First-principles data

Li$_{5}$Zr$_{3}$S$_{8}$ (No. 166) was studied in r2SCAN, where its energy of formation equals -1.73 eV/atom.
Within r2SCAN+rVV10, HoTiO$_{3}$Cl (No. 12) is found to have an energy of formation of -3.49 eV/atom.
Ni$_{2}$Sb$_{3}$ (No. 167) was studied in r2SCAN, where its energy of formation equals -0.18 eV/atom.
Within r2SCAN+rVV10, LuP3O9 (Cc, no. 9) is found to have an energy of formation of -2.73 eV/atom.
Within r2SCAN, CaLa$_{2}$Ag$_{4}$Al$_{7}$ (No. 71) is found to have an energy of formation of -0.36 eV/atom.
Within r2SCAN, Fe$_{5}$Co$_{4}$ (No. 139) is found to have an energy of formation of -0.15 eV/atom.
YPS$_{4}$ (No. 142) was studied in HSE06, where its energy of formation equals -1.18 eV/atom.
Within r2SCAN+rVV10, SrMg$_{2}$Bi$_{2}$ (No. 164) is found to have an energy of formation of -0.75 eV/atom.